Computed values

In experiments on SbTeI (Pnma), the density is 5.96 g/cm³ (298 K, X-ray).
Task: estimate the r²SCANh result for SbTeI (C2/m).
Answer: calculated minimum direct band gap 1.80 eV, density ρ 5.53 g/cc and energy above the convex hull of competing phases -30 meV/atom

Q: What does DFT-r2SCAN give for LiSiBO4 (Pc)?
A: The density ρ is 2.77 g/cc and the crystal binding energy relative to isolated atoms is 6.17 eV per atom.

Task: estimate the r²SCAN+U result for BaMnTc₂O₆ (P4₂mc).
Answer: calculated Eg 1.25 eV

Task: estimate the r²SCAN+rVV10 result for CrTeCl (P3m1).
Answer: density ρ 4.81 g/cc, energy above the convex hull of competing phases 19 meV/atom and crystal binding energy relative to isolated atoms 3.46 eV per atom

Q: What does r²SCAN+rVV10 give for Sr2CoNbO6 (Fm-3m)?
A: The net magnetization is 0.00 μB/atom.

Task: estimate the DFT-r2SCAN result for Na₃TlO₂ (Pnma).
Answer: density ρ 4.97 g/cc, energy above the convex hull of competing phases -31 meV/atom and crystal binding energy relative to isolated atoms 3.08 eV per atom

Q: What does DFT-PBEsol give for SmAg₂Sn₂ (I4/mmm)?
A: The f-electron excitation energy to the unoccupied bands in the Hubbard-I approximation is 6.3 eV.

Q: What does DFT-r2SCAN give for AgAuS (P2₁)?
A: The formation energy is -0.13 eV per atom.